Compound; Space group; Functional; Result
ZnY2Si2; P4/mbm; r²SCAN; "average Bader volume per Y atom 16.1 Å³; average Bader volume per Zn atom 21.2 Å³; average Bader volume per Si atom 24.0 Å³"
Hf2CoRhSb2; Pm; r²SCAN; "average Bader volume per Hf atom 14.6 Å³; average Bader volume per Co atom 16.0 Å³; average Bader volume per Rh atom 21.2 Å³; average Bader volume per Sb atom 25.0 Å³"
PtLaGe3; I4mm; r²SCAN; "average Bader volume per La atom 22.0 Å³; average Bader volume per Pt atom 23.6 Å³; average Bader volume per Ge atom 18.6 Å³"
Cr4BiAgO14; I4; r²SCAN; "average Bader volume per Ag atom 17.2 Å³; average Bader volume per Bi atom 16.0 Å³; average Bader volume per Cr atom 7.4 Å³; average Bader volume per O atom 16.5 Å³"